DFT results

- MoBO3 (R-3c), start: HSE06: spin-polarised G0W0 from HSE06 E(lowest unoccupied d) − E_CBM (G₀W₀/HSE06) 0.00 eV